Calculated properties

At the hybrid DFT (HSE06) level, GeSiC [P3m1] (external pressure of 9 GPa) shows a mean atomic volume of 13 Å³ per atom.
According to HSE06+D3(BJ), NbSnS2Se2 [P-1] has a calculated band gap E_g of 0.0 eV.